With DFT-r2SCAN, we obtain for a (210)-oriented surface of C3 N1 Ta4 [Pm-3m] (terminated by Ta2C2 over Ta2CN) a work function of 3.85 eV.

Calculations on the (10-10) surface of w-BN [P63mc] (ending in BN over BN) with DFT-r2SCAN yield an outer atoms move out from slab middle (B) of -0.22 Å and an outer atoms move out from slab middle (N) of -0.05 Å.

Calculations on Mo1 O7 Y3 [C222_1] with r²SCAN+U yield a volume of 13.1 Å³ per atom.

With DFT-r2SCAN, we obtain for a random mixed crystal of CuSc0.1Al0.9O2 [P6_3/mmc] a mixing energy of 19.4 meV/atom, an interaction parameter of 0.863 eV per shared site, a density of 5.08 g/cm³ and a volume above Vegard's law of 0.1 %.

Calculations on interstitial Be in Cd3BeTe4 [I-42m] (in the growth that favours it most) with r²SCAN+rVV10 with HSE06 band edges (remark: further charges may be stable) yield a formation energy with Fermi level at valence band top (charge +2) of 0.06 eV, a formation energy with Fermi level at valence band top (charge +1) of 1.70 eV and a formation energy with Fermi level at valence band top (charge 0) of 3.19 eV.

With DFT-r2SCAN, we obtain for a (010)-oriented surface of Ag1 La1 Mg11 [C2/m] (terminated by half a layer of Mg over 2 Mg and 2 Mg) a surface energy of 0.86 J/m².

With DFT-r2SCAN, we obtain for a (112)-oriented surface of Ge1 Hf3 O8 [I-42m] (terminated by O over O and 2 O, from the bulk band edges) an electron affinity of 2.33 eV.

Calculations on a (110)-oriented surface of Au2 Sc1 [I4/mmm] (terminated by Au2 Sc1 over Au2 Sc1) with DFT-r2SCAN yield an outer atoms move out from slab middle (Sc) of -0.01 Å and an outer atoms move out from slab middle (Au) of -0.03 Å.

With DFT-HSE06, we obtain for interstitial C next to interstitial H in C [Fd-3m] a net spin moment (charge +1) of 0 μB, a net spin moment (charge 0) of 1 μB and a net spin moment (charge -1) of 0 μB.

Calculations on Sn vacancy in antiperovskite Ca3SnO [Pm-3m] (in the growth that favours it most) with r²SCAN with HSE06 band edges (remark: further charges may be stable) yield a formation energy with Fermi level in mid gap of 1.49 eV.

Calculations on a random mixed crystal of Y6W0.5Te0.5O12 [R-3] with DFT-HSE06 yield a theoretical band gap with spin-orbit coupling of 4.51 eV.

Calculations on Pb replacing Bi (PbBi) in Aurivillius-phase Bi2W2O9 [Pbcn] with DFT-HSE06 yield a transition level above valence band (+1/-1) of 1.11 eV and a transition level below conduction band (+1/-1) of 2.45 eV.